Sn3S (Pmm2) / DFT-PBEsol (remark: doubtful: the k-mesh, or the interpolation on it, may be too coarse) / density of states within about 0.2 eV of the Fermi level: 0.399 states/eV per atom / mean Fermi velocity: 7.009 10⁵ m/s
MgGa6Al (P4/mmm), at 10 GPa / DFT-PBEsol / density of states within about 0.2 eV of the Fermi level: 0.347 states/eV per atom
cubic Ti-Sn compound Ti$_3$Sn (Pm-3m), +2.25% shear strain between [110] and [001] / OFR2 / density of states within about 0.2 eV of the Fermi level: 1.325 states/eV per atom / energy relative to the unstrained cell: 2.703 meV/atom / shear stress: 2.170 GPa
TaMoAsP (Imm2) / MS-B86bl / density of states within about 0.2 eV of the Fermi level: 0.374 states/eV per atom / mean Fermi velocity: 4.894 10⁵ m/s
orthorhombic vanadium germanide V$_5$Ge (Cmmm), +1.5% biaxial strain in the (100) plane / DFT-r2SCAN / density of states within about 0.2 eV of the Fermi level: 0.866 states/eV per atom / energy relative to the unstrained cell: 4.604 meV/atom / mean in-plane stress, positive in tension: 3.380 GPa
Ba2IrC6 (Fm-3m) / SCAN / density of states within about 0.2 eV of the Fermi level: 0.931 states/eV per atom
hexagonal chromium nickel gallium carbide Cr$_4$NiGaC$_2$ (P-6m2) / DFT (LDA) / density of states within about 0.2 eV of the Fermi level: 1.058 states/eV per atom
monoclinic barium mercury germanide Ba$_3$Hg$_4$Ge$_2$ (C2/m) / WC / density of states within about 0.2 eV of the Fermi level: 0.458 states/eV per atom
HfTaGe (P4/nmm), at 5 GPa / DFT (LDA) / density of states within about 0.2 eV of the Fermi level: 0.349 states/eV per atom
cubic Mn-Cu-Ga compound MnCu$_2$Ga (F-43m) / r²SCAN-L / density of states within about 0.2 eV of the Fermi level: 0.355 states/eV per atom / mean Fermi velocity: 7.137 10⁵ m/s / spin polarisation near the Fermi level: -7.63 % / largest spin moment on one atom: 3.508 μB / energy relative to the Fm-3m structure: 17.99 meV/atom
orthorhombic Lu-Ni-In compound LuNiIn$_2$ (Cmcm) / DFT (LDA) / density of states within about 0.2 eV of the Fermi level: 0.428 states/eV per atom
orthorhombic Mn-Fe-Co-Ni compound MnFeCo$_2$Ni$_4$ (Pmm2) / DFT-r2SCAN / density of states within about 0.2 eV of the Fermi level: 0.640 states/eV per atom / spin polarisation near the Fermi level: -55.15 % / largest spin moment on one atom: 3.594 μB
Fe5Co2Pt2Ni (P4mm) / DFT-r2SCAN / density of states within about 0.2 eV of the Fermi level: 0.616 states/eV per atom / spin polarisation near the Fermi level: -57.55 % / largest spin moment on one atom: 3.191 μB
tetragonal hafnium niobium nitride HfNbN (P4/nmm) / rSCAN / density of states within about 0.2 eV of the Fermi level: 0.460 states/eV per atom
Mg3Au2Zn (Cmmm), -3% uniaxial strain along [010] / DFT-PBEsol (remark: doubtful: the k-mesh, or the interpolation on it, may be too coarse) / density of states within about 0.2 eV of the Fermi level: 0.265 states/eV per atom
orthorhombic Rh-Pt compound Rh$_3$Pt$_4$ (Immm), +2.4% uniaxial strain along [001] / TM / density of states within about 0.2 eV of the Fermi level: 1.793 states/eV per atom
rhombohedral Fe-Co-Ni compound Fe$_5$CoNi (R3m), +1.5% biaxial strain in the (10-10) plane / DFT-r2SCAN / density of states within about 0.2 eV of the Fermi level: 0.809 states/eV per atom / spin polarisation near the Fermi level: -68.57 % / largest spin moment on one atom: 2.771 μB
cubic barium ruthenium iron selenide Ba$_2$RuFeSe$_6$ (Fm-3m) / PBEsol+SOC / density of states within about 0.2 eV of the Fermi level: 1.079 states/eV per atom / largest spin moment on one atom: 2.819 μB / largest orbital moment on one atom, in size: 0.075 μB
gamma-MoC (P-6m2), +1.5% biaxial strain in the (0001) plane, other dimensions held / SCAN / density of states within about 0.2 eV of the Fermi level: 0.204 states/eV per atom / mean Fermi velocity: 5.691 10⁵ m/s / energy relative to the unstrained cell: 10.69 meV/atom / mean in-plane stress, positive in tension: 12.12 GPa
CsFe2P2 (I4/mmm), on the lattice of CsFe2As2 / r²SCAN+SOC / density of states within about 0.2 eV of the Fermi level: 0.803 states/eV per atom / largest orbital moment on one atom, in size: 0.011 μB
monoclinic Y-Co-Ni-Sn compound Y$_4$CoNi$_3$Sn$_2$ (Cm), -1.5% biaxial strain in the (010) plane, other dimensions held / DFT-HSE06 / density of states within about 0.2 eV of the Fermi level: 0.405 states/eV per atom / energy relative to the unstrained cell: 6.212 meV/atom / mean in-plane stress, positive in tension: -3.480 GPa
Y$_2$C electride, +5.4% shear strain between [0001] and [11-20] / BEEF-vdW / density of states within about 0.2 eV of the Fermi level: 0.890 states/eV per atom / mean Fermi velocity: 2.136 10⁵ m/s / energy relative to the unstrained cell: 2.852 meV/atom / shear stress: 0.734 GPa
rhombohedral strontium rhodium hydride SrRhH$_6$ (R-3m) / BEEF-vdW / density of states within about 0.2 eV of the Fermi level: 0.870 states/eV per atom
tetragonal NiLaGeN (P4/nmm) / AM05 / density of states within about 0.2 eV of the Fermi level: 0.506 states/eV per atom